First-principles data

clean anatase-TiO₂(101) slab, surface Ti atom (bonded to 5 O and H; 0.9 Å below the adsorbate-free surface's top heavy atom) beside intact adsorbed trisilylamine, surface coverage 0.86 nm⁻² by r²SCAN ΔSCF on r²SCAN+rVV10 geometries (remark: its lab check passed, but had no case like this; at best metastable, as a reacted form is lower; less sure, as electrons probably drifted into a level that the hole pulls down; less sure for a transition metal in a compound) → ΔBE(Ti 2p3/2) vs. the substrate peak -0.15 eV, Ti 2p3/2 XPS shift due to final-state effects, measured from the substrate's own peak 0.18 eV